DFT results

Q: What does r2SCAN + T-matrix and Boltzmann transport give for O_C in 4H-carborundum (4H phase, O displaced from the C h site on relaxation, charge-neutral defect, isotropic average) (remark: this method missed its lab check; rough, as a distortion around the defect is nearly unstable)?
A: The lattice thermal conductivity at 300 K (1e17 defects/cm³) is 425 W/(m K), the lattice thermal conductivity at 300 K (1e18 defects/cm³) is 400 W/(m K), the lattice thermal conductivity at 300 K (1e19 defects/cm³) is 292 W/(m K) and the lattice thermal conductivity at 300 K (1e20 defects/cm³) is 115 W/(m K).

Q: What does r2SCAN + T-matrix and Boltzmann transport give for Cu_Si in diamond cubic elemental silicon (1×10²⁰ cm⁻³ of defects in the -1 charge state, neglecting phonon-carrier scattering) (remark: this method missed its lab check on dopants that give free carriers; rough, as its electronic state depends on the k-points; sensitive to a small gap between the defect's levels)?
A: The lattice thermal conductivity at 300 K (free paths limited by boundaries to 20 nm) is 11.8 W/(m K), the lattice thermal conductivity at 300 K (free paths limited by boundaries to 100 nm) is 20.2 W/(m K) and the lattice thermal conductivity at 300 K (free paths limited by boundaries to 1000 nm) is 28.1 W/(m K).

Q: What does PBEsol (partly with r2SCAN force constants) + T-matrix and Boltzmann transport give for Al on Si's site in beta-Si3N4 (P63/m) (charge -1, no free-carrier scattering, 1e20 defects/cm³, averaged over directions) (remark: the same calculation in r2SCAN missed its lab check on dopants that give free carriers; the defect's scattering is probably a little low; this method makes the pure crystal's conductivity far too high)?
A: The lattice thermal conductivity at 300 K (with only the defect's force-constant change) is 129 W/(m K).

Q: What does r2SCAN + T-matrix and Boltzmann transport give for interstitial F in ZnInGaO4 (R3m) (ordered model, charge -1, no free-carrier scattering, averaged over directions) (remark: this method missed its lab check on dopants that give free carriers; the defect's scattering is probably a little low; the real, disordered material conducts heat much less well)?
A: The lattice thermal conductivity at 300 K (1e17 defects/cm³) is 24.8 W/(m K), the lattice thermal conductivity at 300 K (1e18 defects/cm³) is 24.7 W/(m K), the lattice thermal conductivity at 300 K (1e19 defects/cm³) is 24.2 W/(m K), the lattice thermal conductivity at 300 K (1e20 defects/cm³) is 20.9 W/(m K) and the lattice thermal conductivity at 300 K (1e21 defects/cm³) is 12.8 W/(m K).

Q: What does HSE06 (partly with r2SCAN force constants) + T-matrix and Boltzmann transport give for Cu_i in cubic diamond (carbon) (1×10²⁰ cm⁻³ of defects in the +1 charge state, neglecting phonon-carrier scattering) (remark: the same calculation in r2SCAN missed its lab check on dopants that give free carriers; may not be converged in the phonon mesh; from a small supercell, whose images affect the defect strongly)?
A: The lattice thermal conductivity at 300 K (free paths limited by boundaries to 20 nm) is 56.0 W/(m K), the lattice thermal conductivity at 300 K (free paths limited by boundaries to 100 nm) is 129 W/(m K) and the lattice thermal conductivity at 300 K (free paths limited by boundaries to 1000 nm) is 217 W/(m K).

Q: What does r2SCAN + T-matrix and Boltzmann transport give for P_Al in wurtzite aluminium nitride (neutral charge state, isotropic average) (remark: this method missed its lab check)?
A: The lattice thermal conductivity at 300 K (1e17 defects/cm³) is 343 W/(m K), the lattice thermal conductivity at 300 K (1e18 defects/cm³) is 332 W/(m K), the lattice thermal conductivity at 300 K (1e19 defects/cm³) is 273 W/(m K), the lattice thermal conductivity at 300 K (1e20 defects/cm³) is 140 W/(m K) and the lattice thermal conductivity at 300 K (1e21 defects/cm³) is 49.1 W/(m K).

Task: estimate the PBEsol (partly with r2SCAN force constants) + T-matrix and Boltzmann transport result for As_i in magnesium monoxide (Fm-3m) (1×10²⁰ cm⁻³ of defects in the +3 charge state, neglecting phonon-carrier scattering) (remark: the same calculation in r2SCAN missed its lab check on dopants that give free carriers; the defect's scattering is probably a little low).
Answer: lattice thermal conductivity at 300 K (with only the defect's force-constant change, as if it had no mass) 30.3 W/(m K)

Q: What does PBEsol (partly with r2SCAN force constants) + T-matrix and Boltzmann transport give for Er_Al in corundum (aluminum(III) oxide) (neutral defects, 1 × 10²⁰ cm⁻³, directionally averaged) (remark: the same calculation in r2SCAN missed its lab check; may not be converged in the phonon mesh)?
A: The lattice thermal conductivity at 300 K (free paths limited by boundaries to 20 nm) is 10.5 W/(m K), the lattice thermal conductivity at 300 K (free paths limited by boundaries to 100 nm) is 15.5 W/(m K) and the lattice thermal conductivity at 300 K (free paths limited by boundaries to 1000 nm) is 20.8 W/(m K).

Task: estimate the HSE06 (partly with r2SCAN force constants) + T-matrix and Boltzmann transport result for Y_Si in zinc-blende GeSi (F-43m) (1×10²⁰ cm⁻³ of off-center yttrium in the +1 charge state, ordered host model, no scattering by free electrons or holes) (remark: the same calculation in r2SCAN missed its lab check on dopants that give free carriers; rough, as its electronic state depends on the k-points; the real, disordered material conducts heat much less well).
Answer: lattice thermal conductivity at 300 K (free paths limited by boundaries to 20 nm) 6.47 W/(m K), lattice thermal conductivity at 300 K (free paths limited by boundaries to 100 nm) 11.1 W/(m K) and lattice thermal conductivity at 300 K (free paths limited by boundaries to 1000 nm) 16.3 W/(m K)

Q: What does r2SCAN + T-matrix and Boltzmann transport give for F_N in boron nitride (F-43m) (1×10²⁰ cm⁻³ of defects in the +2 charge state, neglecting phonon-carrier scattering) (remark: this method missed its lab check on dopants that give free carriers; the defect's scattering is probably a little low)?
A: The lattice thermal conductivity at 300 K (with only the defect's force-constant change) is 448 W/(m K).

Task: estimate the r2SCAN + T-matrix and Boltzmann transport result for N_O in monoclinic gallium sesquioxide (3-coordinated O site shared by two Ga tetrahedra, net charge +1, nitrogen shifted off the lattice site, phonon–carrier scattering omitted, N_defect = 1×10^20 cm^-3, orientation-averaged) (remark: this method missed its lab check on dopants that give free carriers).
Answer: lattice thermal conductivity at 300 K (with only the defect's mass change) 18.7 W/(m K)

Q: What does PBEsol (partly with r2SCAN force constants) + T-matrix and Boltzmann transport give for As_Al in zinc-blende aluminum monophosphide (neutral charge state) (remark: the same calculation in r2SCAN missed its lab check; from a small supercell, whose images affect the defect strongly)?
A: The lattice thermal conductivity at 300 K (1e17 defects/cm³) is 82.2 W/(m K), the lattice thermal conductivity at 300 K (1e18 defects/cm³) is 78.4 W/(m K), the lattice thermal conductivity at 300 K (1e19 defects/cm³) is 62.2 W/(m K), the lattice thermal conductivity at 300 K (1e20 defects/cm³) is 33.7 W/(m K) and the lattice thermal conductivity at 300 K (1e21 defects/cm³) is 11.2 W/(m K).

Task: estimate the PBEsol (partly with r2SCAN force constants) + T-matrix and Boltzmann transport result for Mn on Ga's site in wurtzite GaN (P63mc) (charge -1, 5 unpaired electrons, no free-carrier scattering, 1e20 defects/cm³, averaged over directions) (remark: the same calculation in r2SCAN missed its lab check on dopants that give free carriers; the defect's scattering is probably a little low; leaves out scattering by the defect's spin or reorientation).
Answer: lattice thermal conductivity at 300 K (free paths limited by boundaries to 20 nm) 17.7 W/(m K), lattice thermal conductivity at 300 K (free paths limited by boundaries to 100 nm) 43.3 W/(m K) and lattice thermal conductivity at 300 K (free paths limited by boundaries to 1000 nm) 91.5 W/(m K)